In the lab, NaCaPO4 (phase not stated) shows a formation enthalpy of -2004.1 kJ/mol (298 K). Within r2SCAN, NaCaPO$_4$ [Pnma, #62] is found to have a formation energy per atom of -2.89 eV per atom. Within r2SCAN, the (112) surface of LuSc2WRu4 [I4/mmm] is found to have a specific surface energy of 2.28 J/m². Within r²SCAN+rVV10, Cs$_2$Li$_2$BeAl$_2$As$_4$ [Ibam, #72] is found to have a B$_0$ of 33 GPa. Within the study of a defect (r²SCAN, against HSE06's band edges), an interstitial H atom in CuZn$_2$GaTe$_4$ [Pc, #7] is found to have a defect formation enthalpy at mid-gap E$_F$ under the growth conditions most favourable to the defect of 1.84 eV. Within r²SCAN0, Ba$_{35}$MgO$_{36}$ [P3m1, #156] is found to have a calculated bandgap energy of 4.91 eV. Within HSE06, Nb$_7$VO$_{20}$ [Immm, #71] is found to have a calculated bandgap energy of 2.89 eV. Cs$_5$RbPtTe$_2$ [Amm2, #38] was studied in r²SCAN+rVV10, where its formation energy per atom equals -0.85 eV per atom. Within r²SCAN+rVV10, Cu2GeTeSe2 [Cc] is found to have a mean atomic volume of 22.8 Å^3/atom. In the lab, Na2MoO4 (Fd-3m) shows an optical gap of 4.57 eV (absorption edge from [F(R)hv]^2 plot, UV-Vis diffuse reflectance). Within HSE06, Na2MoO4 [Pnma] is found to have a calculated bandgap energy of 5.97 eV. Within r2SCAN, NiMn3Mo2N6 [P-3m1] is found to have a density of 6.98 g cm⁻³, an energy above the lowest-energy combination of other phases of 48 meV per atom, an energy of cohesion of 5.01 eV per atom and an electronic density of states at the Fermi level N(E$_F$) of 0.33 per eV per atom. Within the Wannier-Mott model (on r²SCAN's masses and permittivity), CdPdSn2O6 [Cmmm] (remark: by the Wannier-Mott model) is found to have a calculated binding energy of the exciton associated with the optical gap of 0.13 eV. Within r2SCAN, a (10$\bar{1}$0) slab of La$_4$Ir$_2$O$_9$ [P321, #150] is found to have a work function Φ of 4.31 eV. Within r2SCAN, a (1 0 0) slab of Mn$_2$Cu$_2$In$_3$ [Pnma, #62] is found to have a specific surface energy of 1.00 J/m². Within HSE06, MoTeSe [P6$_3$mc, #186] is found to have a calculated E$_g$ (direct) of 1.63 eV. Zr$_2$Se [P4/nmm, #129] was studied in r²SCAN+rVV10, where its B$_0$ equals 98 GPa. Within r²SCAN+rVV10, a (2 1 1) slab of KTl$_3$Cl$_4$ [Im$\bar{3}$m, #229] is found to have an E$_{vac}$ − E$_{VBM}$ of 5.72 eV. In experiments on SiO2 (amorphous), the Young's modulus is 73.1 GPa (293 K). In experiments on SiO2 (amorphous, silica glass), the shear modulus is 31.2 GPa. Within r2SCAN, SiO2 [Ia-3d] is found to have a shear modulus μ of 31 GPa and a Young's modulus (Y) of 82 GPa. Within the study of a defect in DD-RSH-CAM (with r²SCAN's lattice and size correction), an interstitial H atom in Be$_3$SeS$_2$ [Cc, #9] is found to have a donor level below the CBM (DD-RSH-CAM) of 1.92 eV, an E$_A$ − E$_{VBM}$ of the defect (DD-RSH-CAM) of 2.41 eV, a distance of the deepest charge transition level from the closer band edge, calculated with DD-RSH-CAM of 1.92 eV and a ΔE$_{form}$(H_i, q = +1, E$_F$ = E$_{VBM}$) from DD-RSH-CAM with a H$_2$(g) reservoir of 0.32 eV. Within r²SCANh, Ti$_8$SbSi$_{15}$O$_{47}$F [P1, #1] is found to have a mean atomic volume of 11.9 Å^3/atom. Mg$_4$InAsTe$_4$ [Cmc2$_1$, #36] (carriers: holes) was studied in HSE06, where its hole mass m$_h$ along the lowest-mass direction with the HSE06 hybrid functional equals 0.85 m_0, its HSE06-calculated hole mass m$_h$ along the highest-mass direction equals 1.18 m_0, its assured hole density-of-states effective mass (HSE06) equals 1.40 m_0, its valence band complexity factor N$_v$*K* from HSE06 equals 1.6, its assured hole complexity factor calculated with the HSE06 hybrid functional equals 1.6 and its HSE06 minimum direct VB1–VB2 splitting near the VBM equals 0.00 eV. Within r2SCAN, Ag$_2$BiO$_4$ [P2/m, #10] is found to have a mean atomic volume of 16.6 Å^3/atom. Within r2SCAN, Hf$_2$CN [R$\bar{3}$m, #166] is found to have a density of 13.20 g cm⁻³, an energy above the lowest-energy combination of other phases of 9 meV per atom, an energy of cohesion of 7.90 eV per atom and an electronic density of states at the Fermi level N(E$_F$) of 0.22 per eV per atom. Within r2SCAN, a (0001) slab of ZnHfO$_3$ [R$\bar{3}$, #148] is found to have an E$_{vac}$ − E$_{VBM}$ of 6.70 eV. KCa$_2$La$_2$Fe$_2$TiSbO$_{12}$ [P2$_1$, #4] was studied in r2SCAN, where its mean atomic volume equals 12.9 Å^3/atom.